Computed values

Within rev-vdW-DF2, the reaction Ta(NH)Cl3* → TaNCl3* + H* on N-terminated ε-TaN(10-11) is found to have a N-H bond length in the transition state (breaking bond) of 1.35 angstrom, a magnitude of the imaginary frequency at the transition state in the rigid-slab approximation of 1323 cm-1, a Q_ads^TS (Bader, net) of -1.03 e and a zero-point energy contribution to the forward activation barrier of -0.20 eV.

the reaction NH* + O* → OH* + N* on N/Ti-terminated TiN(100) was studied in rev-vdW-DF2, where its N-H bond length in the transition state (breaking bond) equals 1.31 angstrom, its d(H–O) at the transition state for the incipient bond equals 1.23 angstrom, its magnitude of the imaginary frequency at the transition state in the rigid-slab approximation equals 1307 cm-1, its Q_ads^TS (Bader, net) equals -1.35 e and its zero-point energy contribution to the forward activation barrier equals -0.07 eV.

Within rev-vdW-DF2, *Mo(NH₃)F₄ → *Mo(NH₂)(HF)F₃ on β-Mo₂N(001) (Mo/N termination) is found to have a N-H bond length in the transition state (breaking bond) of 1.37 angstrom, a d(F–H) at the transition state for the incipient bond of 1.12 angstrom, a magnitude of the imaginary frequency at the transition state in the rigid-slab approximation of 525 cm-1, a Q_ads^TS (Bader, net) of -1.15 e and a zero-point energy contribution to the forward activation barrier of -0.13 eV.